{"compound": "gas-phase reaction RuOF3 → RuF3 + O", "method": "a collision-limit estimate on ωB97M(2)//PBE0-D3(BJ) with Lindemann falloff", "remark": "not checked against measurements", "upper bound on the rate constant as log10(k/s⁻¹), 300 °C, 100 Pa N2": -22.2}
{"compound": "the gas-phase reaction SiCl3OCH3 → SiCl3O + CH3", "method": "a collision-limit estimate on PBE0-D3(BJ) with Lindemann falloff", "remark": "not checked against measurements", "upper bound on the rate constant as log10(k/s⁻¹), 300 °C, 100 Pa N2": -17.8}
{"compound": "gas-phase reaction Al(CH3)2Cp → Al(CH3)2 + Cp", "method": "a collision-limit estimate on r²SCAN-D4//PBE0-D3(BJ) with Lindemann falloff", "remark": "not checked against measurements", "upper bound on the rate constant as log10(k/s⁻¹), 300 °C, 100 Pa N2": -9.4}
{"compound": "gas-phase reaction Si(CH3)3(OC(CF3)(CHC(CF3)(O))) → Si(CH3)3(OC(CF3)(CHCO)) + CF3", "method": "a collision-limit estimate on r²SCAN-D4//PBE0-D3(BJ) with Lindemann falloff", "remark": "not checked against measurements", "upper bound on the rate constant as log10(k/s⁻¹), 300 °C, 100 Pa N2": -7.5}